Relaxed structures from a DFT study of these cases:
- bis(ethylcyclopentadienyl)ruthenium adsorbed on a full inhibitor layer of phenylphosphonic acid (bound by PhPO3H2 + OH* → PC6H6O3* + H2O; 3.4 per nm²) on amorphous SiO2 with 4.1 OH per nm²
- the reaction [C6H5O3P]H* + Ru(EtCp)2 → [C6H5O3P]Ru(EtCp)* + EtCpH (Ru(EtCp)2 = bis(ethylcyclopentadienyl)ruthenium) at a full inhibitor layer of phenylphosphonic acid (bound by PhPO3H2 + OH* → PC6H6O3* + H2O; 3.4 per nm²) on amorphous SiO2 with 4.1 OH per nm²
- the reaction O-H* + Ru(EtCp)2 → O-Ru(EtCp)* + EtCpH (Ru(EtCp)2 = bis(ethylcyclopentadienyl)ruthenium) at a full inhibitor layer of phenylphosphonic acid (bound by PhPO3H2 + OH* → PC6H6O3* + H2O; 3.4 per nm²) on amorphous SiO2 with 4.1 OH per nm²
- bis(ethylcyclopentadienyl)ruthenium adsorbed on a full inhibitor layer of phenylphosphonic acid (bound by PhPO3H2 + OH* → PC6H6O3* + H2O; 3.4 per nm²), less one molecule per cell, on amorphous SiO2 with 4.1 OH per nm²
- the reaction O-H* + Ru(EtCp)2 → O-Ru(EtCp)* + EtCpH (Ru(EtCp)2 = bis(ethylcyclopentadienyl)ruthenium) at a full inhibitor layer of phenylphosphonic acid (bound by PhPO3H2 + OH* → PC6H6O3* + H2O; 3.4 per nm²), less one molecule per cell, on amorphous SiO2 with 4.1 OH per nm²
- the reaction [C6H5O3P]H* + Ru(EtCp)2 → [C6H5O3P]Ru(EtCp)* + EtCpH (Ru(EtCp)2 = bis(ethylcyclopentadienyl)ruthenium) at a full inhibitor layer of phenylphosphonic acid (bound by PhPO3H2 + OH* → PC6H6O3* + H2O; 3.4 per nm²), less one molecule per cell, on amorphous SiO2 with 4.1 OH per nm²

They can include metastable forms and reference structures, such as a clean host or a free molecule. Learned potentials proposed many of the starting structures, and made any amorphous part.

A slab (C31H40O68P4RuSi29), relaxed in r2SCAN+rVV10 with the first 34 atoms held:
173
Lattice="12.0481 0 0 -0.1842 12.0409 0 0 0 32.5" pbc="T T F"
H 6.495 8.504 6
H 1.397 2.37 6.221
H 5.891 4.253 6.189
H 11.44 11.547 6.236
O 0.269 11.591 6.618
O 0.771 2.226 6.933
O 8.161 3.645 7.092
H 10.633 4.226 7.212
Si 6.606 3.958 7.436
Si 6.571 8.685 7.449
Si 0.771 0.764 7.654
O 7.192 10.182 7.744
H 2.94 4.14 7.884
Si 9.444 3.98 8.027
O 5.941 2.668 8.148
O 7.549 7.546 8.092
O 5.076 8.57 8.086
O 2.237 0.405 8.21
O 6.488 5.182 8.481
O 9.145 0.083 8.704
O 11.695 0.874 8.784
O 9.067 5.368 8.81
O 3.884 10.753 8.875
O 9.703 2.679 8.951
Si 7.654 6.183 8.968
Si 7.948 10.878 9.001
Si 3.326 0.06 9.347
Si 10.2 1.178 9.301
Si 4.285 9.267 9.312
O 8.806 9.659 9.647
O 2.968 8.441 9.835
O 6.863 11.426 10.101
O 5.329 9.28 10.562
O 2.308 11.819 10.685
Si 3.008 4.302 9.322
O 3.076 5.896 9.459
O 4.475 1.152 9.657
Si 5.358 2.504 9.66
O 4.357 3.719 9.991
O 1.76 3.646 10.121
O 7.31 6.448 10.532
Si 2.874 7.023 10.563
O 6.51 2.62 10.801
O 10.336 1.104 10.903
O 1.414 6.801 11.225
Si 9.192 9.471 11.21
O 11.673 3.311 11.523
O 10.678 9.998 11.456
Si 1.238 3.346 11.627
O 4.134 7.057 11.596
O 9.02 7.954 11.729
Si 7.094 11.466 11.737
O 9.003 3.172 11.771
Si 10.421 2.374 11.917
Si 4.971 8.425 11.931
O 7.952 0.851 12.036
Si 7.581 2.415 12.001
Si 7.688 7.073 11.968
Si 1.952 0.31 12.099
O 1.895 1.943 12.14
O 8.169 10.332 12.094
O 0.268 11.844 12.29
H 4.395 3.714 12.405
O 6.404 7.933 12.548
O 1.634 4.598 12.605
Si 1.165 6.154 12.688
Si 11.401 10.617 12.755
O 5.918 11.293 12.833
O 4.006 9.295 12.885
O 8.026 5.957 13.079
O 11.685 6.218 13.245
O 2.676 11.647 13.239
H 5.46 5.706 13.343
O 0.257 9.392 13.294
O 10.734 1.827 13.399
O 7.043 2.755 13.49
C 4.352 3.888 13.473
O 1.929 7.205 13.682
O 10.34 11.251 13.818
H 3.379 2.029 13.929
Si 3.341 10.34 13.947
C 4.944 5.021 14.001
C 3.766 2.956 14.319
Si 1.152 8.512 14.314
Si 10.228 0.695 14.424
Si 8.618 5.622 14.543
Si 5.963 11.265 14.523
O 9.213 4.132 14.556
O 8.71 1.049 14.801
Si 7.326 1.89 14.844
Si 11.389 6.508 14.827
H 6.267 8.052 14.755
O 2.271 9.52 14.865
O 6.188 0.78 15.014
O 9.806 6.644 14.995
O 4.451 10.849 14.955
O 7.021 10.286 15.158
H 9.689 3.896 15.388
C 4.931 5.23 15.38
O 0.09 7.851 15.352
O 0.044 5.271 15.638
C 3.685 3.198 15.678
O 7.483 5.893 15.668
O 5.945 7.84 15.651
O 11.066 0.829 15.801
O 7.218 2.9 16.131
H 9.143 10.887 16.104
C 4.252 4.341 16.216
P 6.062 6.32 16.195
H 3.208 2.477 16.322
O 0.843 3.101 16.342
H 8.453 8.561 16.37
H 0.908 2.202 16.837
P 11.911 4.207 16.776
C 9.735 10.253 16.751
O 10.476 3.8 16.873
C 9.271 8.963 16.98
Ru 6.647 9.539 17.127
P 11.538 0.382 17.232
H 4.248 4.516 17.284
H 2.097 5.963 17.301
O 0.928 0.736 17.389
H 5.106 1.228 17.449
C 10.909 10.696 17.37
H 4.239 10.987 17.441
O 5.926 6.295 17.649
P 7.52 2.759 17.684
H 9.207 4.056 17.723
C 9.964 8.109 17.835
O 8.251 1.484 17.93
H 9.591 7.105 18.015
C 5.02 10.499 18.006
H 9.687 1.277 18.116
O 8.282 4.048 18.111
H 4.304 8.373 18.091
C 1.594 5.771 18.243
C 11.615 9.83 18.209
O 10.695 1.155 18.278
C 4.965 1.941 18.253
C 0.451 4.967 18.275
H 6.767 0.057 18.384
C 11.137 8.543 18.441
C 5.038 9.111 18.379
C 6.239 11.085 18.493
C 5.975 2.857 18.553
H 2.967 1.285 18.681
H 0.483 10.168 18.68
C 3.758 1.981 18.936
H 11.689 7.875 19.091
C 6.236 8.85 19.111
C 6.984 10.069 19.173
C 2.087 6.318 19.418
H 2.981 6.928 19.396
H 8.891 10.99 19.351
C 5.772 3.819 19.545
H 10.974 4.08 19.508
C 11.851 4.716 19.486
H 6.554 7.884 19.473
H 6.541 4.55 19.75
C 3.555 2.946 19.917
C 8.255 10.305 19.916
H 8.803 9.368 20.025
C 4.56 3.859 20.221
H 2.604 2.996 20.435
C 1.435 6.074 20.624
C 0.298 5.274 20.658
H 4.393 4.619 20.975
H 7.448 11.867 21.188
C 7.959 10.908 21.292
H 1.818 6.508 21.54
H 11.843 5.083 21.598
H 8.883 11.073 21.849
H 7.317 10.248 21.88

A slab (C24H32O68P4Si29), relaxed in r2SCAN+rVV10 with the first 34 atoms held:
157
Lattice="12.0481 0 0 -0.1842 12.0409 0 0 0 30" pbc="T T F"
H 6.495 8.504 6
H 1.397 2.37 6.221
H 5.891 4.253 6.189
H 11.44 11.547 6.236
O 0.269 11.591 6.618
O 0.771 2.226 6.933
O 8.161 3.645 7.092
H 10.633 4.226 7.212
Si 6.606 3.958 7.436
Si 6.571 8.685 7.449
Si 0.771 0.764 7.654
O 7.192 10.182 7.744
H 2.94 4.14 7.884
Si 9.444 3.98 8.027
O 5.941 2.668 8.148
O 7.549 7.546 8.092
O 5.076 8.57 8.086
O 2.237 0.405 8.21
O 6.488 5.182 8.481
O 9.145 0.083 8.704
O 11.695 0.874 8.784
O 9.067 5.368 8.81
O 3.884 10.753 8.875
O 9.703 2.679 8.951
Si 7.654 6.183 8.968
Si 7.948 10.878 9.001
Si 3.326 0.06 9.346
Si 10.2 1.178 9.301
Si 4.285 9.267 9.312
O 8.806 9.659 9.647
O 2.968 8.441 9.835
O 6.863 11.426 10.101
O 5.329 9.28 10.562
O 2.308 11.819 10.685
Si 3.006 4.293 9.334
O 2.997 5.886 9.484
O 4.476 1.162 9.663
Si 5.366 2.515 9.667
O 4.377 3.74 9.996
O 1.791 3.578 10.142
O 7.324 6.444 10.527
Si 2.847 7.028 10.588
O 6.546 2.63 10.798
O 10.338 1.088 10.909
Si 9.214 9.469 11.206
O 1.406 6.813 11.302
O 10.703 10.003 11.439
O 11.733 3.239 11.586
O 4.14 7.03 11.584
Si 1.302 3.312 11.668
O 9.027 7.959 11.724
Si 7.114 11.472 11.701
O 9.061 3.156 11.878
Si 4.961 8.408 11.919
O 7.961 0.85 12.041
Si 10.475 2.313 11.966
Si 7.6 2.415 12.014
Si 7.667 7.103 11.959
Si 2.015 0.29 12.14
O 8.187 10.347 12.096
O 1.977 1.926 12.213
O 0.324 11.826 12.36
O 6.421 8.011 12.479
O 1.693 4.587 12.612
O 5.872 11.303 12.716
Si 1.182 6.131 12.767
O 3.945 9.277 12.819
Si 11.419 10.597 12.761
H 4.153 3.375 13.047
O 7.932 6.003 13.096
O 0.245 9.359 13.312
O 2.766 11.641 13.269
O 11.725 6.106 13.384
O 10.739 1.802 13.476
O 7.076 2.755 13.507
H 5.476 5.366 13.635
O 1.94 7.196 13.743
O 10.284 11.235 13.75
H 9.212 3.958 13.88
Si 3.359 10.279 13.951
C 4.137 3.751 14.063
C 4.885 4.867 14.394
Si 1.146 8.501 14.359
Si 5.943 11.275 14.365
Si 10.237 0.636 14.485
H 7.982 10.28 14.51
Si 8.504 5.876 14.615
O 9.102 4.373 14.744
O 8.698 0.987 14.812
H 2.773 2.252 14.753
O 9.716 6.939 14.835
O 6.172 0.737 14.916
Si 7.324 1.86 14.86
Si 11.279 6.565 14.899
O 2.268 9.524 14.877
O 7.103 10.272 14.905
O 4.575 10.661 14.917
C 3.363 3.117 15.029
O 5.572 7.819 15.182
H 6.129 8.616 15.258
O 0.085 7.86 15.396
C 4.894 5.328 15.711
O 7.4 6.207 15.729
O 11.11 0.601 15.856
O 11.649 5.358 15.924
H 1.46 1.182 16.145
O 7.136 2.791 16.159
P 5.951 6.669 16.208
C 3.353 3.586 16.337
O 10.573 10.258 16.34
H 3.907 0.966 16.55
C 1.853 0.362 16.735
C 4.138 4.678 16.682
C 3.216 0.249 16.973
H 1.884 5.979 17.04
H 10.215 9.627 16.977
H 2.746 3.099 17.091
P 11.071 11.603 17.063
C 0.786 11.463 17.27
P 11.154 5.117 17.426
O 9.254 2.369 17.451
P 7.86 2.853 17.591
H 10.516 3.045 17.598
O 9.765 5.625 17.598
O 5.898 7.024 17.624
O 11.384 3.614 17.68
H 4.175 5.038 17.702
C 3.519 11.245 17.746
H 8.461 4.909 17.887
H 4.584 11.156 17.922
C 1.57 6.261 18.037
O 7.654 4.308 18.064
C 1.281 10.417 18.054
C 2.644 10.314 18.289
O 10.336 11.881 18.294
C 0.264 6 18.453
H 0.607 9.681 18.482
H 3.487 7.068 18.577
C 6.889 1.842 18.684
H 8.392 0.302 18.754
H 5.266 3.246 18.854
C 2.469 6.874 18.901
H 3.026 9.501 18.89
C 7.416 0.619 19.105
C 5.654 2.285 19.168
C 11.899 6.386 19.73
H 10.878 6.2 20.043
C 6.515 11.887 20.013
C 4.949 1.505 20.07
C 2.056 7.24 20.177
H 3.991 1.845 20.446
H 6.926 10.943 20.351
C 5.474 0.288 20.495
C 0.747 7.009 20.587
H 2.757 7.715 20.854
H 4.737 11.725 21.206
H 0.426 7.309 21.577

A slab (C38H50O68P4RuSi29), relaxed in r2SCAN+rVV10 with the first 34 atoms held:
190
Lattice="12.0481 0 0 -0.1842 12.0409 0 0 0 32.5" pbc="T T F"
H 6.495 8.504 6
H 1.397 2.37 6.221
H 5.891 4.253 6.189
H 11.44 11.547 6.236
O 0.269 11.591 6.618
O 0.771 2.226 6.933
O 8.161 3.645 7.092
H 10.633 4.226 7.212
Si 6.606 3.958 7.436
Si 6.571 8.685 7.449
Si 0.771 0.764 7.654
O 7.192 10.182 7.744
H 2.94 4.14 7.884
Si 9.444 3.98 8.027
O 5.941 2.668 8.148
O 7.549 7.546 8.092
O 5.076 8.57 8.086
O 2.237 0.405 8.21
O 6.488 5.182 8.481
O 9.145 0.083 8.704
O 11.695 0.874 8.784
O 9.067 5.368 8.81
O 3.884 10.753 8.875
O 9.703 2.679 8.951
Si 7.654 6.183 8.968
Si 7.948 10.878 9.001
Si 3.326 0.06 9.347
Si 10.2 1.178 9.301
Si 4.285 9.267 9.312
O 8.806 9.659 9.647
O 2.968 8.441 9.835
O 6.863 11.426 10.101
O 5.329 9.28 10.562
O 2.308 11.819 10.685
Si 2.995 4.295 9.331
O 2.996 5.888 9.477
O 4.473 1.163 9.663
Si 5.356 2.518 9.661
O 4.362 3.738 9.995
O 1.776 3.586 10.136
O 7.325 6.445 10.528
Si 2.844 7.027 10.583
O 6.535 2.65 10.782
O 10.333 1.099 10.911
Si 9.227 9.478 11.204
O 1.398 6.803 11.289
O 10.714 10.019 11.442
O 11.721 3.252 11.584
O 4.137 7.029 11.582
Si 1.29 3.312 11.661
O 9.036 7.964 11.714
Si 7.123 11.465 11.714
O 9.037 3.174 11.86
Si 4.967 8.405 11.913
O 7.933 0.866 12.031
Si 10.451 2.334 11.958
Si 7.581 2.431 11.998
Si 7.678 7.111 11.954
Si 2.021 0.295 12.138
O 8.215 10.362 12.086
O 1.973 1.931 12.205
O 0.342 11.82 12.372
O 6.42 7.998 12.487
O 1.695 4.582 12.611
Si 1.178 6.123 12.754
O 3.953 9.284 12.8
Si 11.41 10.613 12.776
O 5.926 11.257 12.781
H 4.115 3.419 12.979
O 7.955 6.009 13.093
O 0.201 9.35 13.337
O 2.791 11.662 13.264
O 11.727 6.085 13.392
O 10.695 1.841 13.474
O 7.023 2.782 13.48
H 5.219 5.534 13.564
O 1.938 7.194 13.719
O 10.31 11.281 13.768
Si 3.375 10.287 13.929
C 4.173 3.72 14.017
H 9.202 3.953 14.058
C 4.805 4.91 14.347
Si 1.144 8.495 14.342
Si 5.981 11.26 14.434
Si 10.179 0.673 14.482
Si 8.473 5.937 14.628
H 3.142 1.981 14.74
O 8.63 1.043 14.769
Si 7.254 1.887 14.829
O 2.273 9.52 14.827
O 6.124 0.749 14.937
O 8.984 4.413 14.878
Si 11.291 6.552 14.905
O 9.735 6.929 14.857
O 4.575 10.652 14.923
C 3.628 2.911 15.01
O 7.109 10.298 15.057
O 5.412 7.855 15.211
H 5.991 8.642 15.271
O 0.12 7.825 15.406
H 7.972 10.503 15.483
C 4.923 5.283 15.686
O 7.362 6.404 15.692
O 10.945 0.763 15.906
O 11.653 5.318 15.923
O 7.039 2.827 16.124
P 5.879 6.701 16.19
H 1.234 0.83 16.348
C 3.729 3.288 16.343
O 9.574 10.643 16.463
C 4.39 4.462 16.678
H 3.577 0.21 16.827
C 1.276 11.908 16.792
P 10.581 11.611 16.996
H 3.315 2.663 17.127
H 2.004 5.526 17.094
C 0.23 11.025 17.093
C 2.59 11.569 17.082
P 11.152 4.99 17.39
O 11.178 3.448 17.507
H 10.255 2.975 17.569
P 7.593 3.084 17.584
O 5.799 7.015 17.62
H 4.521 4.737 17.714
H 8.5 5.065 17.736
O 9.847 5.646 17.68
C 0.529 9.802 17.692
C 2.877 10.345 17.679
H 6.194 0.525 17.815
O 8.903 2.412 17.774
O 7.582 4.608 17.81
H 11.78 9.106 17.925
H 3.905 10.054 17.868
C 1.846 9.468 17.986
C 1.705 5.747 18.112
O 10.474 0.228 18.319
H 2.067 8.511 18.438
C 0.37 5.608 18.493
H 9.635 8.848 18.467
H 8.232 11.183 18.456
C 5.818 1.193 18.584
C 6.305 2.498 18.677
H 3.68 6.347 18.722
C 2.652 6.188 19.032
H 0.132 2.216 19.39
H 7.509 7.968 19.408
H 4.3 11.774 19.412
H 1.182 11.855 19.35
C 4.857 0.746 19.481
H 8.765 6.752 19.522
C 8.077 10.986 19.514
C 9.534 8.779 19.553
H 7.082 10.523 19.634
C 5.811 3.351 19.669
H 6.18 4.368 19.724
C -0.013 5.934 19.798
C 8.46 7.732 19.889
H 10.214 3.595 20.034
H 10.501 8.464 19.958
H 10.992 5.865 20.08
C 9.162 10.111 20.112
C 0.81 0.222 20.178
H 7.956 1.103 20.22
C 0.172 1.518 20.215
C 2.268 6.482 20.335
C 8.437 0.154 20.396
Ru 10.484 12 20.421
C 4.358 1.602 20.457
C 4.834 2.904 20.548
C 0.935 6.361 20.717
H 8.978 2.79 20.976
C 9.827 3.468 21.045
H 3.008 6.832 21.046
H 8.3 7.675 20.969
H 3.59 1.252 21.138
H 4.438 3.578 21.3
H 9.467 4.437 21.399
C 0.378 11.619 21.407
C 11.591 1.686 21.472
C 9.335 10.482 21.461
C 8.746 11.779 21.65
H 0.631 6.611 21.727
H 0.713 10.631 21.684
C 10.893 2.908 21.983
C 11.806 0.461 22.198
H 11.657 3.674 22.165
H 9.84 9.898 22.219
H 8.899 0.293 22.577
H 10.452 2.68 22.958
H 11.444 0.263 23.197

A slab (C31H40O68P4RuSi29), relaxed in r2SCAN+rVV10 with the first 34 atoms held:
173
Lattice="12.0481 0 0 -0.1842 12.0409 0 0 0 32.5" pbc="T T F"
H 6.495 8.504 6
H 1.397 2.37 6.221
H 5.891 4.253 6.189
H 11.44 11.547 6.236
O 0.269 11.591 6.618
O 0.771 2.226 6.933
O 8.161 3.645 7.092
H 10.633 4.226 7.212
Si 6.606 3.958 7.436
Si 6.571 8.685 7.449
Si 0.771 0.764 7.654
O 7.192 10.182 7.744
H 2.94 4.14 7.884
Si 9.444 3.98 8.027
O 5.941 2.668 8.148
O 7.549 7.546 8.092
O 5.076 8.57 8.086
O 2.237 0.405 8.21
O 6.488 5.182 8.481
O 9.145 0.083 8.704
O 11.695 0.874 8.784
O 9.067 5.368 8.81
O 3.884 10.753 8.875
O 9.703 2.679 8.951
Si 7.654 6.183 8.968
Si 7.948 10.878 9.001
Si 3.326 0.06 9.347
Si 10.2 1.178 9.301
Si 4.285 9.267 9.312
O 8.806 9.659 9.647
O 2.968 8.441 9.835
O 6.863 11.426 10.101
O 5.329 9.28 10.562
O 2.308 11.819 10.685
Si 2.998 4.299 9.335
O 3.016 5.892 9.486
O 4.478 1.16 9.666
Si 5.361 2.517 9.664
O 4.361 3.731 9.998
O 1.771 3.613 10.15
O 7.321 6.447 10.528
Si 2.853 7.031 10.59
O 6.545 2.662 10.787
O 10.331 1.087 10.91
Si 9.229 9.461 11.197
O 1.408 6.815 11.294
O 10.738 9.966 11.371
O 11.72 3.233 11.601
O 4.135 7.045 11.599
Si 1.287 3.325 11.673
O 9.03 7.952 11.724
Si 7.124 11.453 11.718
O 9.059 3.147 11.913
Si 4.965 8.422 11.925
O 7.938 0.858 12.003
Si 10.472 2.293 11.983
Si 7.587 2.418 12.002
Si 7.663 7.108 11.96
Si 2.017 0.312 12.126
O 8.23 10.358 12.081
O 1.987 1.947 12.203
O 0.324 11.854 12.29
O 6.419 8.015 12.487
O 1.656 4.596 12.634
Si 11.461 10.589 12.672
Si 1.161 6.146 12.757
O 3.961 9.302 12.828
O 5.942 11.264 12.81
H 4.064 3.438 12.904
O 7.906 5.999 13.099
O 0.341 9.376 13.197
O 11.688 6.173 13.34
O 2.751 11.664 13.27
O 10.748 1.766 13.488
O 7.03 2.744 13.494
H 5.127 5.555 13.556
O 10.344 11.202 13.667
H 9.246 3.956 13.827
O 1.933 7.184 13.752
Si 3.363 10.308 13.949
C 4.159 3.684 13.953
C 4.77 4.874 14.319
Si 1.16 8.527 14.309
Si 10.202 0.556 14.429
Si 5.98 11.233 14.472
H 3.232 1.868 14.627
Si 8.501 5.85 14.601
O 8.653 0.934 14.682
O 9.156 4.366 14.697
Si 7.319 1.829 14.814
C 3.696 2.8 14.922
Si 11.252 6.647 14.851
O 9.68 6.937 14.854
O 2.274 9.534 14.863
O 6.175 0.723 15.001
O 4.538 10.704 14.952
O 7.052 10.207 15.074
O 5.586 7.727 15.241
O 0.036 7.959 15.322
H 6.149 8.529 15.325
H 7.983 10.319 15.431
C 4.947 5.172 15.67
O 7.42 6.102 15.765
O 10.872 0.488 15.909
O 11.706 5.455 15.869
O 7.296 2.8 16.118
O 9.47 10.299 16.099
P 5.953 6.54 16.217
C 3.857 3.101 16.268
H 1.105 0.405 16.619
C 4.495 4.276 16.639
P 10.299 11.267 16.873
H 3.509 2.412 17.03
H 2.092 5.498 16.998
H 10.624 2.873 17.224
O 11.475 3.379 17.153
C 1.012 11.506 17.152
P 11.268 4.922 17.284
C -0.119 10.709 17.348
H 3.129 11.703 17.454
P 7.777 2.799 17.617
C 2.248 11.097 17.636
O 9.163 2.215 17.666
H 4.667 4.504 17.681
O 9.906 5.361 17.682
O 5.87 6.816 17.653
H 7.234 12.008 17.817
H 8.529 4.783 17.954
C 1.806 5.647 18.033
O 7.674 4.246 18.131
C -0.003 9.511 18.054
O 9.619 11.758 18.13
H 11.169 8.889 18.209
C 2.359 9.898 18.329
C 6.659 0.441 18.43
C 0.473 5.492 18.42
C 6.61 1.835 18.547
C 1.23 9.113 18.544
H 3.791 6.189 18.66
H 3.325 9.561 18.687
C 2.766 6.012 18.971
H 5.618 10.62 19.044
H 1.313 8.185 19.09
C 5.571 11.699 19.134
Ru 10.024 1.275 19.416
C 5.655 2.437 19.368
H 5.634 3.515 19.468
C 0.106 5.726 19.747
H 0.379 2.69 19.849
C 4.801 0.26 19.949
H 11.111 5.66 20.029
C 4.752 1.646 20.065
C 2.4 6.193 20.3
H 0.297 0.046 20.442
C 11.631 2.184 20.377
H 3.906 11.689 20.491
C 11.593 0.777 20.701
H 4.01 2.112 20.703
C 1.071 6.059 20.688
H 10.151 3.826 20.763
C 10.428 2.789 20.863
H 7.693 3.694 20.89
H 3.152 6.473 21.029
C 10.347 0.516 21.339
C 9.609 1.76 21.423
H 7.56 1.218 21.531
H 0.782 6.231 21.718
H 9.803 11.592 21.668
C 7.701 3.34 21.922
C 8.245 1.921 22.017
H 6.678 3.387 22.298
H 8.308 4.032 22.509
H 8.291 1.614 23.069
